| formula | case | functional | remark | out-of-plane IR intensity per cell [km/mol] |
|---|---|---|---|---|
| a-SiO2 terminated by OH at an areal density of 4.1 nm⁻² | band of the antisymmetric deformation of SiH3 bonded to O (2 modes per cell) at the reacting site after the step O-H* + SiH3(NiPr2) → O-SiH3* + HNiPr2, A_cell = 1.5 nm² | r²SCAN+rVV10 | not checked against measurements; one small patch, and a learned potential made the glass; the product may have lower forms | 42 |